Q: What does LDA give for rock-salt ScN in Fm-3m (remark: doubtful)?
A: The average DOS within approximately ±0.2 eV of the Fermi level is 0.029 states/eV per atom.

Task: estimate the PBE result for orthorhombic NiZrGe2 in Pmn2_1, No. 31.
Answer: average DOS within approximately ±0.2 eV of the Fermi level 0.435 states/eV per atom

Task: estimate the r2SCAN result for hexagonal NbSeTe in P-6m2, No. 187.
Answer: average DOS within approximately ±0.2 eV of the Fermi level 1.024 states/eV per atom

Task: estimate the PW91 result for orthorhombic Ru2SrBaO6 in Imm2, No. 44.
Answer: average DOS within approximately ±0.2 eV of the Fermi level 0.440 states/eV per atom, DOS spin polarization near EF -14.81 % and maximum spin magnetic moment on a single atom 1.141 μB

Task: estimate the LDA (VWN) result for orthorhombic TiHfSi2 in Pmc2_1, No. 26 (-2.4% uniaxial strain along [100]).
Answer: average DOS within approximately ±0.2 eV of the Fermi level 0.307 states/eV per atom

Task: estimate the PBEsol result for monoclinic WTaZrSi6 in P2, No. 3 (+1.5% uniaxial strain along [010], other dimensions held).
Answer: average DOS within approximately ±0.2 eV of the Fermi level 0.313 states/eV per atom, E(ε) − E(0) 4.598 meV/atom and tension-positive uniaxial stress 6.541 GPa

Task: estimate the PBEsol result for cubic GaIn in Pm-3m, No. 221.
Answer: average DOS within approximately ±0.2 eV of the Fermi level 0.424 states/eV per atom, ⟨vF⟩ 14.47 10⁵ m/s, single-crystal elastic constant C11 52.36 GPa, single-crystal elastic constant C12 52.28 GPa and single-crystal elastic constant C44 13.17 GPa

Q: What does WC give for cubic zirconium nitride?
A: The average DOS within approximately ±0.2 eV of the Fermi level is 0.327 states/eV per atom and the ⟨vF⟩ is 10.30 10⁵ m/s.

Task: estimate the LDA result for cubic thorium in Im-3m, No. 229.
Answer: average DOS within approximately ±0.2 eV of the Fermi level 1.491 states/eV per atom, ⟨vF⟩ 5.431 10⁵ m/s and energy relative to the face-centred cubic (fcc) structure 129.1 meV/atom

Task: estimate the vdW-DF2 result for In2Ga2SeTe3 in Pmm2.
Answer: average DOS within approximately ±0.2 eV of the Fermi level 0.404 states/eV per atom

Q: What does PBEsol give for Ru in Fm-3m?
A: The average DOS within approximately ±0.2 eV of the Fermi level is 1.023 states/eV per atom and the ⟨vF⟩ is 7.127 10⁵ m/s.

Q: What does LDA give for trigonal Ga2MgLiGe2 in P3m1, No. 156 (+2.25% shear strain between [0001] and [1-100])?
A: The average DOS within approximately ±0.2 eV of the Fermi level is 0.293 states/eV per atom.